Computed values

Crystal	Space group	System	Theory	Remark	Result
the reaction Ta(CH3OH)(CH3O)4N* → Ta(CH3O)4N* + CH3OH* on N-terminated ε-TaN(10-11)	-	-	harmonic transition-state theory on rev-vdW-DF2	this method missed its lab check on barriers; the barrier may be far too high, as the path may not begin at the reactant's lowest pose	lg(k_fwd/s⁻¹) at 200 °C 10.2; lg(k_fwd/s⁻¹) at 300 °C 10.9; lg(k_fwd/s⁻¹) at 400 °C 11.4; log10 of the reverse rate constant in s⁻¹ at 300 °C, per site at unit coverages -0.3
pristine m-WO3(001) surface	-	band of the Mo-O stretch of O bonded to Mo (one mode per cell) at the reacting site after the step MoO2Cl2 → MoO2Cl* + Cl*, simulation cell of 1.1 nm²	rev-vdW-DF2	the product may have lower forms	mean bond distance of the stretching bonds 1.685 Å
Si(100)-(2×1), with one Cl on each dimer atom	-	etch step (*O)2(*SiCl)SiCl + Cl(g) → (*O)(*SiCl)SiCl2 + *O• (Cl• breaking the Si-O back bond, from the Si side; O inserted in two of its back bonds), 1.18 nm² cell	rev-vdW-DF2//r²SCAN+rVV10	r2SCAN+rVV10 missed its lab check on barriers; a lower path may exist; any barrier to the etchant's arrival is left out; its electronic state is in doubt; other bonds change too; semilocal DFT tends to lower or remove radicals' barriers; the saddle covers only a later part of the step	barrier height measured from the initial state of the reaction path 0.23 eV
CH2 adsorbed on α-cristobalite SiO2(101) with 2.4 OSiMe3 and 2.4 OH per nm²	-	coverage 0.61 per nm², intact	r²SCAN+rVV10	distant slab atoms move, so it may depend on the cell's size; one of several forms of this termination; at best metastable, as a reacted form is lower in r2SCAN+rVV10	sum of the net atomic Bader charges over the adsorbate 0.03 e; change in vacuum level on adsorption -0.03 eV; adsorbate magnetic moment, Hirshfeld spin analysis, magnitude 1.81 Bohr magnetons
gaseous PdI2	-	name: palladium diiodide	binary-encounter-Bethe (BEB) theory on G0W0 levels//ωB97X-D3(BJ)	not checked against measurements	total electron-impact ionization cross section at the peak 17.2 Å²; electron kinetic energy at the ionisation cross-section peak (E_peak) 63 eV
carbon-bridged OSG (SiCOH) with bridging CH2:O = 1:3 (model Si32C16O48H32)	-	reaction Si-C + HBr → Si-Br + H-C of one molecule with one Si-C bond, for one 1.87 Å Si–C bond selected for low product energy, attacked Si coordinated by 2 O and 2 C, leaving C by 2 H and 2 Si, at 103°, 114° and 116° to the breaking bond	rev-vdW-DF2 on r²SCAN+rVV10 geometries	the same calculation in r2SCAN+rVV10 missed its lab check on reaction energies; the glass is a bond-switching model	reaction energy ΔE referenced to the isolated molecule and the bare glass, negative if favorable -1.04 eV
a-InGaZnO (In:Ga:Zn = 4:1:1)	-	O atom (bonded to 3 In and 1 Ga at 1.89 to 2.40 Å), defect-free, melt-quenched sample 6	r2SCAN meta-GGA	such values missed their lab check; a learned potential made the glass	¹⁷O C_Q -5.51 MHz; quadrupolar asymmetry parameter η_Q 0.58
8-formula-unit perovskite BaTiO3 supercell with 1 K for Ba and 1 Ta for Ti	-	single SQS realization, lattice and atoms fully relaxed at zero pressure, Cm, axes a_pc ≤ b_pc ≤ c_pc	DFT (PBEsol)	not checked against measurements; includes local shifts around the defects	mean Ti polar displacement along the a axis 0.095 Å; mean Ti polar displacement ⟨u_b⟩ 0.095 Å; average polar displacement of Ti along c 0.105 Å
monoclinic ZrO2	-	W_{Zr}, charge 0, spin 1, about C1 symmetry, nucleus: Zr with 7 O at 2.05 to 2.28 Å, 3.44 Å from the atom with the most spin	HSE06 hybrid DFT	hardly checked against measurements for such a metal; the isotropic part is numerically unsure by about 3 MHz; the isotropic part lacks core polarization	a_iso(⁹¹Zr) -4.88 MHz
β-Si3N4	No. 176	C_{Si}-Ti_{Si} complex, charge 0, atom: N with 1 C at 1.47 Å, 1 Si at 1.75 Å and 1 Ti at 1.92 Å, 1.5 Å from the defect	HSE06 ΔSCF on r²SCAN geometries	such values missed their lab check	ΔE_B(N 1s) relative to the same site in the perfect lattice -0.04 eV; N 1s core-level binding energy shift relative to the average over N sites in the perfect crystal -0.34 eV
lone Pd adatom at a square-microfaceted A step on Ag(111)	-	-	transition-state theory on RPBE with r²SCAN+rVV10's prefactor	the same calculation in r2SCAN+rVV10 missed its lab check on barriers; the prefactor is assumed, and may be tenfold off	step-edge exchange rate per path for adatom descent at 25 °C 2.4e+09 s⁻¹; step-edge exchange rate per path for adatom descent at 100 °C 9.3e+09 s⁻¹; step-edge exchange rate per path for adatom descent at 250 °C 4.3e+10 s⁻¹
neutral complex [Pt(CH3N5)(OH)4(H2O)] in water	-	octahedral, singlet, ligand bound by 1 ring N, protonated at ring N; ligand, in any protonation state: 5-aminotetrazolate	B3LYP-D4/C-PCM with no outer waters	-	length of the bond between Pt and the ring N of the ligand 2.057 Å; d_min(Pt–OH) 1.965 Å; longest Pt–O(hydroxo) distance 2.030 Å; Pt–O(H2O) bond length 2.115 Å